DFT results

BaTiO<sub>3</sub> (space group Pm, no. 6), Si<sub>O</sub> (next to 1 Ti), substitution level 1/18 by r2SCAN -> energy of substitution 9.95 eV
Hf<sub>3</sub>AlN (space group Cmcm, no. 63), W<sub>Hf</sub> (15-fold site), substitution level 1/18 by OFR2 (remark: doubtful: it includes the strain energy of another functional's geometry) -> energy of substitution 1.55 eV